Simulation summary

AgCaHg in P-62m by PET-OMAD, quasi-harmonic to first order (on a structure that the potential relaxed and DFT didn't) → Grüneisen γ (300 K, ML potential) 1.79